{"formula": "PbBrF (001) (P4/nmm)/InSe (0001) (R3m)", "xc": "r2SCAN+rVV10", "work of separation [J/m²]": 0.184, "shortest distance across [Å]": 3.60, "interface dipole [eV]": 0.00142}
{"formula": "interface of InₓGa₁₋ₓAs (x = 0.125) with Al₀.₂₅Ga₀.₇₅As₀.₇₅Sb₀.₂₅, strained to GaAs (001)", "xc": "HSE06 + spin-orbit coupling", "electron barrier from the first layer into the second [eV]": 0.393, "hole barrier from the first layer into the second [eV]": -0.216, "theoretical first layer's gap [eV]": 1.09, "theoretical second layer's gap [eV]": 1.27}
{"formula": "As (0001) (R-3m)/Fe₂B (101) (I4/mcm)", "xc": "r2SCAN+rVV10", "work of separation [J/m²]": 1.52, "shortest distance across [Å]": 2.10, "contact potential [eV]": 0.192}
{"formula": "amorphous Zr0.9Sc0.1O1.95 on GaN", "xc": "r2SCAN with hybrid band edges", "remark": "a learned potential made the glass", "hole barrier [eV]": 1.15}
{"formula": "In₂OY₄", "sg": "I4/mmm", "xc": "r²SCAN", "mass that the first step takes up as Al [%]": 1.6}
{"formula": "SrF₂ (111) (Fm-3m)/C (110) (Fd-3m)", "xc": "r2SCAN+rVV10 with HSE06 band edges", "valence offset (film less substrate) [eV]": -3.57, "conduction offset (film less substrate) [eV]": 0.192}
{"formula": "Sb (0001) (R-3m)/Y₂C (0001) (R-3m), lattice match 2", "xc": "r2SCAN+rVV10", "work of separation [J/m²]": 1.54, "shortest distance across [Å]": 3.03, "contact potential [eV]": 0.0110}
{"formula": "ZnTe (110) (F-43m)/ZrO₂ (110) (Pca2₁)", "xc": "r2SCAN+rVV10 with HSE06 band edges", "valence offset (film less substrate) [eV]": 3.01, "conduction offset (film less substrate) [eV]": -0.459}
{"formula": "vertical AlOCl/PtSTe heterostructure of monolayers", "xc": "r2SCAN+rVV10", "binding energy [meV/Å²]": 11.3, "spacing [Å]": 3.72, "interface dipole [eV]": -0.126}
{"formula": "Co₂MnGe (110) (Fm-3m)/Ac (110) (Fm-3m), lattice match 2", "xc": "r2SCAN+rVV10", "work of separation [J/m²]": 2.13, "shortest distance across [Å]": 2.56, "contact potential [eV]": 1.89}
{"formula": "CdS (110) (F-43m)/K₃AuO (110) (Pm-3m)", "xc": "r2SCAN+rVV10", "work of separation [J/m²]": 0.573, "shortest distance across [Å]": 2.08, "interface dipole [eV]": 2.91}
{"formula": "In (101) (I4/mmm)/TaB₂ (10-11) (P6/mmm)", "xc": "r2SCAN+rVV10", "work of separation [J/m²]": 1.62, "shortest distance across [Å]": 2.44, "contact potential [eV]": -0.490}